Simulation summary

Ag₂MnO₂(PO₄) (C2/m) | r²SCAN+U | mean Bader charge (Ag): 0.87 e | mean Bader charge (Mn): 2.03 e | mean Bader charge (P): 3.88 e | mean Bader charge (O): -1.27 e
Nb₂Co₂Au (P4/mbm) | DFT (r2SCAN) | mean Bader charge (Nb): 1.19 e | mean Bader charge (Co): -0.72 e | mean Bader charge (Au): -0.93 e
Zr₁₂Co₅Bi (Immm) | DFT (r2SCAN) | mean Bader charge (Zr): 0.93 e | mean Bader charge (Co): -1.92 e | mean Bader charge (Bi): -1.64 e
Rb₂UI₂Cl₄ (I4/mmm) | r²SCAN+U | mean Bader charge (Rb): 0.89 e | mean Bader charge (U): 2.30 e | mean Bader charge (I): -0.65 e | mean Bader charge (Cl): -0.69 e
YNi4P3 (P4/mmm) | DFT (r2SCAN) | mean Bader charge (Y): 1.72 e | mean Bader charge (Ni): 0.08 e | mean Bader charge (P): -0.68 e
Cr₂ZrO₈ (Pmn2₁) | DFT (r2SCAN) | mean Bader charge (Cr): 2.24 e | mean Bader charge (Zr): 2.76 e | mean Bader charge (O): -0.90 e
La₂AgZn₁₆ (R3m) | DFT (r2SCAN) | mean Bader charge (La): 1.40 e | mean Bader charge (Ag): -0.44 e | mean Bader charge (Zn): -0.15 e
MnPd₆In₅ (Cmmm) | DFT (r2SCAN) | mean Bader charge (Mn): 0.87 e | mean Bader charge (Pd): -0.65 e | mean Bader charge (In): 0.61 e